HSE06 run on tetragonal GeO₂, Asᵢ defect (remark: a lower state may be missing; the guest may have taken a host atom's site; an unsure finite-size correction; the host's gap may be too narrow; this method missed its lab check) finished: trap level Et − Ev (5+/3+) = 1.81 eV, trap depth Ec − Et (5+/3+) = 1.99 eV
DD-RSH-CAM run on zinc blende BP in F-43m, No. 216, Y(B) defect (remark: not converged with the cell's size; a charge may not be stable) finished: trap level Et − Ev (2+/+) = 0.29 eV, trap depth Ec − Et (2+/+) = 1.66 eV
HSE06 run on monoclinic HfO₂, Sn(Hf)–Vac(O) pair, lowest formation energy configuration for each q (remark: not checked against measurements) finished: trap level Et − Ev (0/-) = 4.66 eV, pressure coefficient of ε(0/-1) − EV = 33 meV/GPa, pressure derivative of the (0/-1) level depth below the conduction-band minimum = -32 meV/GPa
HSE06 run on isolated Ag adatom on an unsupported 1T-SnS₂ monolayer (remark: depends on the cell's size; such values missed their lab check) finished: trap level Et − Ev (+/0) = 2.00 eV, trap depth Ec − Et (+/0) = 0.53 eV, (+1/0) transition level referenced to vacuum = -5.44 eV
r2SCAN with HSE06 band edges run on ordered Hf₀.₅Zr₀.₅O₂ in P2₁, No. 4, Ti(Zr) defect, alloy with an ordered atomic arrangement (remark: less sure for a partly filled d or f shell; the carriers may be the host's own; a charge may not be stable; the host's gap may be too narrow; this method missed its lab check) finished: trap level Et − Ev (2+/0) = 0.82 eV, trap depth Ec − Et (2+/0) = 4.89 eV
HSE06 run on an adatom of F on free-standing monolayer antimonene (buckled honeycomb) (remark: such values missed their lab check) finished: trap level Et − Ev (+/0) = 0.34 eV, trap depth Ec − Et (+/0) = 1.46 eV, (+1/0) transition level referenced to vacuum = -4.91 eV, trap level Et − Ev (0/-) = 0.90 eV, trap depth Ec − Et (0/-) = 0.90 eV, (0/-1) transition level referenced to vacuum = -4.34 eV
G0W0 from r2SCAN + r2SCAN relaxation energies run on monoclinic Ga₂O₃, Agᵢ defect (remark: a lower state may be missing; less sure for a partly filled d or f shell; the host's gap may be too narrow; not converged with the cell's size; not checked against measurements) finished: trap level Et − Ev (2+/+) = 1.07 eV
r2SCAN with HSE06 band edges run on Si₂ON₂ in Cmc2₁, No. 36, Ge(Si) defect (remark: the host's gap may be too narrow) finished: trap level Et − Ev (0/2-) = 5.28 eV, trap depth Ec − Et (0/2-) = 1.33 eV
dielectric-dependent range-separated hybrid r2SCAN run on substitutional Fe–S vacancy complex, with Fe at the Mo site, in freestanding monolayer 2H-MoS₂ (remark: such values missed their lab check) finished: trap level Et − Ev (+/0) = 0.66 eV, trap depth Ec − Et (+/0) = 2.09 eV, (+1/0) transition level referenced to vacuum = -6.00 eV, trap level Et − Ev (0/-) = 1.73 eV, trap depth Ec − Et (0/-) = 1.02 eV, (0/-1) transition level referenced to vacuum = -4.93 eV
r2SCAN run on bixbyite In₂O₃, Tc(In) defect, lowest formation energy configuration for each q (remark: not checked against measurements) finished: trap level Et − Ev (3+/2+) = 0.26 eV, pressure coefficient of ε(+3/+2) − EV = -29 meV/GPa, pressure derivative of the (+3/+2) level depth below the conduction-band minimum = 63 meV/GPa
rev-vdW-DF2 run on C substitutional at the Se site of freestanding single-layer 1T-ZrSe₂ (remark: depends on the cell's size; a carrier spreads over the cell; such values missed their lab check) finished: trap level Et − Ev (2+/0) = -0.43 eV, trap depth Ec − Et (2+/0) = 0.89 eV, (+2/0) transition level referenced to vacuum = -6.19 eV, trap level Et − Ev (0/2-) = 0.28 eV, trap depth Ec − Et (0/2-) = 0.17 eV, (0/-2) transition level referenced to vacuum = -5.48 eV
r2SCAN+rVV10 with HSE06 band edges run on 2H-WSe₂, La(W) defect (remark: the carriers may be the host's own; not converged with the cell's size; less sure for a partly filled d or f shell; this method missed its lab check) finished: trap level Et − Ev (0/-) = 0.46 eV, trap depth Ec − Et (0/-) = 1.04 eV, trap level Et − Ev (-/2-) = 0.86 eV, trap depth Ec − Et (-/2-) = 0.64 eV
HISS run on low quartz (SiO₂), Ir(Si) defect, μ_tot(q = 0) = 3 μB, μ_tot(q = -1) = 2 μB, q = -1 in a metastable atomic configuration (remark: this method missed its lab check) finished: trap level Et − Ev (0/-) = 4.91 eV, trap depth Ec − Et (0/-) = 4.06 eV
DD-RSH-CAM run on wurtzite BeO in P63mc, interstitial Zn (remark: a lower state may be missing; a charge may not be stable; the host's gap may be too wide; this method missed its lab check) finished: trap level Et − Ev (2-/3-) = 10.08 eV, trap depth Ec − Et (2-/3-) = 1.59 eV, trap level Et − Ev (3-/4-) = 10.27 eV, trap depth Ec − Et (3-/4-) = 1.40 eV
r2SCAN+rVV10 run on O vacancy in freestanding monolayer BiOCl (remark: one charge is never the lowest in HSE06 (negative U); such values missed their lab check) finished: trap level Et − Ev (0/-) = 3.38 eV, trap depth Ec − Et (0/-) = -0.18 eV, (0/-1) transition level referenced to vacuum = -4.33 eV, trap level Et − Ev (-/2-) = 3.14 eV, trap depth Ec − Et (-/2-) = 0.06 eV, (-1/-2) transition level referenced to vacuum = -4.58 eV
PBEsol on r2SCAN geometries run on single interstitial Ru atom in a-Y₂Si₂O₇, energetically preferred site of each cell, arithmetic mean over cells (remark: not checked against measurements; a learned potential made the glass) finished: trap level Et − Ev (4+/3+) = 0.78 eV, trap level Et − Ev (3+/2+) = 1.25 eV, trap level Et − Ev (2+/+) = 2.05 eV, trap level Et − Ev (+/0) = 2.23 eV, trap level Et − Ev (0/-) = 3.15 eV